First-principles data

crystal, symmetry, system, functional, result
Na2FeSnS4 (sodium iron tin sulfide), I-4, -, r²SCAN+rVV10, heat of formation -0.86 eV per atom
shandite-type Sn2Co3S2, -, 119Sn Mössbauer parameters, DFT (r2SCAN), mean IS (vs. CaSnO3 or SnO2) 2.05 mm/s